rev-vdW-DF2 run on La2IrRhB2N2 [P-4m2, tetragonal], (001) face, 7.5-Å-thick slab (remark: doubtful: it includes the strain energy of another functional's geometry) finished: surface formation energy = 1.19 J m-2
DFT (r2SCAN) run on CoCu6Al [R-3m], (11-20) surface, 8.0 Å film finished: surface formation energy = 1.65 J m-2
hybrid DFT (HSE06) run on Hf4Ru5Sn [P4/mmm, tetragonal], (101) face, 9.5-Å-thick slab (remark: doubtful: it includes the strain energy of another functional's geometry) finished: surface formation energy = 2.88 J m-2
hybrid DFT (HSE06) run on ZrPt5Zn4 [P4/mmm, tetragonal], (110) face, 4.1-Å-thick slab (remark: doubtful: it includes the strain energy of another functional's geometry) finished: surface formation energy = 1.57 J m-2